First-principles data

Q: What does DFT (PBEsol) give for a neutral Sc vacancy (site 2 of 3) in YSc3Cu4 (P4/mmm) (32-atom cell)?
A: The electronic density of states near the Fermi level (within about 0.4 eV) is 0.769 states/eV per atom.

Task: estimate the r2SCAN+SOC result for a neutral Mg vacancy in Ba3CaMg2 (P4/mmm) (24-atom cell).
Answer: electronic density of states near the Fermi level (within about 0.4 eV) 1.158 states/eV per atom

Task: estimate the r2SCAN meta-GGA result for the N$_{\mathrm{B}}$ defect in cubic yttrium hexaboride (YB$_6$) (Pm$\bar{3}$m, cubic) (substitution level 1/48).
Answer: electronic density of states near the Fermi level (within about 0.4 eV) 0.135 states/eV per atom

Task: estimate the r2SCAN meta-GGA result for orthorhombic Ti$_3$NbIr$_4$Co$_4$ (Imm2, orthorhombic).
Answer: electronic density of states near the Fermi level (within about 0.4 eV) 0.656 states/eV per atom and ΔE$_{mix}$ vs. P63/mmc NbIrCo and P63/mmc TiIrCo -4.850 meV/atom

When MnTe2 (cubic, Pa-3) is measured, the ordered moment is 5 μB (for Mn, 4.2 K).
Task: estimate the rVV10 result for trigonal manganese ditelluride (MnTe$_2$) (P$\bar{3}$m1, trigonal).
Answer: electronic density of states near the Fermi level (within about 0.4 eV) 0.649 states/eV per atom, spin polarization around the Fermi energy -0.10 % and maximum spin magnetic moment on a single atom 3.320 μB

Task: estimate the DFT (PBEsol) result for the Ge$_{\mathrm{Sb}}$ defect in hexagonal ZrPd$_2$Sb (P6$_3$/mmc, hexagonal) (substitution level 1/8).
Answer: electronic density of states near the Fermi level (within about 0.4 eV) 0.545 states/eV per atom

Task: estimate the HSE06 hybrid DFT result for orthorhombic BaSrNi$_2$Pb$_6$ (Amm2, orthorhombic).
Answer: electronic density of states near the Fermi level (within about 0.4 eV) 0.374 states/eV per atom

Q: What does DFT (PBEsol) give for K substituting for Ba (site 1 of 2) in Ba3ScRu2O9 (P-3m1) (1 in 6)?
A: The electronic density of states near the Fermi level (within about 0.4 eV) is 0.479 states/eV per atom, the net spin magnetization integrated over the cell is 0.000 μB and the maximum spin magnetic moment on a single atom is 0.994 μB.

Q: What does DFT (PBEsol) give for Zr4AlAs (P4/mcc)?
A: The electronic density of states near the Fermi level (within about 0.4 eV) is 0.655 states/eV per atom, the Voigt–Reuss–Hill shear modulus is 72.32 GPa, the E$_{VRH}$ is 180.7 GPa, the elastic modulus C$_{11}$ is 186.3 GPa, the elastic modulus C$_{12}$ is 73.89 GPa and the elastic modulus C$_{13}$ is 91.51 GPa.

Q: What does DFT (PBEsol) give for the Mn$_{\mathrm{Fe}}$ defect (next to 4 B, 5 Co and 6 Fe) in orthorhombic Fe$_5$Co$_3$B$_4$ (Amm2, orthorhombic) (substitution level 1/15)?
A: The electronic density of states near the Fermi level (within about 0.4 eV) is 0.859 states/eV per atom, the spin polarization around the Fermi energy is -18.63 %, the net spin magnetization integrated over the cell is 33.06 μB and the maximum spin magnetic moment on a single atom is 1.837 μB.

Task: estimate the r2SCAN+rVV10+SOC result for the Mg$_{\mathrm{Ag}}$ defect (12-fold site) in tetragonal LaAg$_8$Zn$_4$ (I4/mmm, tetragonal) (dopant: Mg, 12.5%).
Answer: electronic density of states near the Fermi level (within about 0.4 eV) 0.379 states/eV per atom

Task: estimate the SCAN+rVV10 result for Hf substituting for Ti in Ti2WRu6Al3 (P-3m1) (1 in 6).
Answer: electronic density of states near the Fermi level (within about 0.4 eV) 0.488 states/eV per atom

Task: estimate the HSE06 hybrid DFT result for the Vac$_{\mathrm{Ir}}$ (q = 0) defect (next to 11 Ir and 1 Nb) in tetragonal NbIr$_8$ (I4/mmm, tetragonal) (supercell of 27 atoms).
Answer: electronic density of states near the Fermi level (within about 0.4 eV) 0.700 states/eV per atom

Q: What does HSE06 hybrid DFT give for the Sn$_{\mathrm{Si}}$ defect (next to 4 Hf and 4 Si) in monoclinic hafnium disilicide (HfSi$_2$) (C2/c, monoclinic) (substitution level 1/20)?
A: The electronic density of states near the Fermi level (within about 0.4 eV) is 0.218 states/eV per atom.

Q: What does DFT (PBEsol) give for a neutral H interstitial in Sc8As3Te4S (R-3m) (32-atom cell)?
A: The electronic density of states near the Fermi level (within about 0.4 eV) is 0.427 states/eV per atom.

Q: What does WC give for the W$_{\mathrm{Mo}}$ defect in orthorhombic ZrNbMo (Imma, orthorhombic) (dopant: W, 25%)?
A: The electronic density of states near the Fermi level (within about 0.4 eV) is 1.089 states/eV per atom.

Task: estimate the r2SCAN meta-GGA result for the Y$_{\mathrm{Hf}}$ defect (12-fold site) in tetragonal Hf$_5$Te$_4$ (I4/m, tetragonal) (dopant: Y, 20%).
Answer: electronic density of states near the Fermi level (within about 0.4 eV) 0.678 states/eV per atom

Task: estimate the HISS result for the Va$_{\mathrm{Ge}}$ (q = 0) defect in trigonal V$_6$Ge$_2$P (P31m, trigonal) (supercell of 27 atoms).
Answer: electronic density of states near the Fermi level (within about 0.4 eV) 0.434 states/eV per atom

Q: What does HSE06 hybrid DFT give for the Vac$_{\mathrm{Mg}}$ (q = 0) defect in tetragonal MgLaPd$_2$Zn (I$\bar{4}$m2, tetragonal) (supercell of 25 atoms)?
A: The electronic density of states near the Fermi level (within about 0.4 eV) is 0.417 states/eV per atom.

Q: What does MS-B86bl give for hexagonal Hf$_4$AuC$_2$S (P$\bar{6}$m2, hexagonal)?
A: The electronic density of states near the Fermi level (within about 0.4 eV) is 0.410 states/eV per atom.

Task: estimate the DFT (PBEsol) result for tetragonal Zr$_8$Ti$_{15}$VMo$_8$ (I4mm, tetragonal).
Answer: electronic density of states near the Fermi level (within about 0.4 eV) 1.411 states/eV per atom

Task: estimate the HISS result for Fe substituting for Co (site 2 of 3) in Co3NiSi2 (Pmn21) (1 in 12) (remark: doubtful: the cells may be in different spin or electronic states, so their differences needn't come from the stated change).
Answer: electronic density of states near the Fermi level (within about 0.4 eV) 0.190 states/eV per atom, spin polarization around the Fermi energy 11.43 %, net spin magnetization integrated over the cell 16.7 μB and maximum spin magnetic moment on a single atom 2.985 μB

Task: estimate the DFT (PBEsol) result for the Vac$_{\mathrm{Ca}}$ (q = 0) defect in tetragonal CaTi$_2$Ir$_2$ (I4/mmm, tetragonal) (supercell of 25 atoms).
Answer: electronic density of states near the Fermi level (within about 0.4 eV) 0.713 states/eV per atom

Q: What does HISS give for a neutral Ga vacancy in Ca2Pd3Ga (R-3m) (24-atom cell)?
A: The electronic density of states near the Fermi level (within about 0.4 eV) is 0.288 states/eV per atom.

Q: What does HISS give for cubic vanadium metal (V) (Im$\bar{3}$m, cubic)?
A: The electronic density of states near the Fermi level (within about 0.4 eV) is 1.234 states/eV per atom.

Q: What does r2SCAN+SOC give for orthorhombic CuAsSe (Pnma, orthorhombic)?
A: The electronic density of states near the Fermi level (within about 0.4 eV) is 0.129 states/eV per atom.

Q: What does optB88-vdW give for orthorhombic WRu$_2$Ni$_2$ (Fmm2, orthorhombic)?
A: The electronic density of states near the Fermi level (within about 0.4 eV) is 1.291 states/eV per atom.

Q: What does SCAN+rVV10 give for the In$_{\mathrm{Y}}$ defect in tetragonal YZrN$_2$ (P4/mmm, tetragonal) (substitution level 1/8)?
A: The electronic density of states near the Fermi level (within about 0.4 eV) is 0.215 states/eV per atom.

Task: estimate the r2SCAN meta-GGA result for the Mo$_{\mathrm{V}}$ defect in L12 VRh$_3$ (substitution level 1/8).
Answer: electronic density of states near the Fermi level (within about 0.4 eV) 0.686 states/eV per atom

Q: What does vdW-DF-C09 give for Pt substituting for Au in LaAuCu4 (F-43m) (1 in 4)?
A: The electronic density of states near the Fermi level (within about 0.4 eV) is 0.467 states/eV per atom.

Task: estimate the HSE06 hybrid DFT result for the Vac$_{\mathrm{W}}$ (q = 0) defect (site 1 of 2) in orthorhombic Ta$_2$W$_2$MoSi$_{10}$ (Fmm2, orthorhombic) (supercell of 45 atoms).
Answer: electronic density of states near the Fermi level (within about 0.4 eV) 0.213 states/eV per atom

Q: What does r2SCAN-L give for the Ta$_{\mathrm{Bi}}$ defect in tetragonal bismuth oxytelluride (Bi$_2$O$_2$Te) (I4/mmm, tetragonal) (substitution level 1/10)?
A: The electronic density of states near the Fermi level (within about 0.4 eV) is 0.240 states/eV per atom.